Calculated properties

| Formula | Space group | Theory | Result |
|---|---|---|---|
| PtVTi2 | No. 40 | r2SCAN meta-GGA | electric field gradient Vzz at Pt -3.44 ×10²¹ V/m²; Pt quadrupolar asymmetry parameter ηQ 0.67 |
| NiYCa | No. 12 | r2SCAN meta-GGA | electric field gradient Vzz at Ca -2.64 ×10²¹ V/m²; Ca quadrupolar asymmetry parameter ηQ 0.81; Ca NQCC (absolute value) 2.60 MHz; max. NQR freq. (Ca) 0.519 MHz; electric field gradient Vzz at Y 3.52 ×10²¹ V/m²; Y quadrupolar asymmetry parameter ηQ 0.06 |
| IrNiTa4 | No. 97 | r2SCAN meta-GGA | electric field gradient Vzz at Ir -3.99 ×10²¹ V/m²; Ir quadrupolar asymmetry parameter ηQ 0.00; Ir NQCC (absolute value) 78.8 MHz; max. NQR freq. (Ir) 39.4 MHz |
| AuKP2 | No. 15 | r2SCAN meta-GGA | electric field gradient Vzz at Au -72.9 ×10²¹ V/m²; Au quadrupolar asymmetry parameter ηQ 0.01 |
| In2Pd3IrLa2 | No. 156 | r2SCAN meta-GGA | electric field gradient Vzz at Ir 13.1 ×10²¹ V/m²; Ir quadrupolar asymmetry parameter ηQ 0.00; Ir NQCC (absolute value) 259 MHz; max. NQR freq. (Ir) 129 MHz |
| In3Au2Ti3 | No. 189 | r2SCAN meta-GGA | electric field gradient Vzz at Au -0.98 ×10²¹ V/m²; Au quadrupolar asymmetry parameter ηQ 0.90 |
| AuK2Br7 | No. 139 | r2SCAN+rVV10 | electric field gradient Vzz at Au 5.47 ×10²¹ V/m²; Au quadrupolar asymmetry parameter ηQ 0.00 |
| OsPrPO | No. 129 | r2SCAN meta-GGA | electric field gradient Vzz at Os 21.9 ×10²¹ V/m²; Os quadrupolar asymmetry parameter ηQ 0.00; Os NQCC (absolute value) 455 MHz; max. NQR freq. (Os) 228 MHz |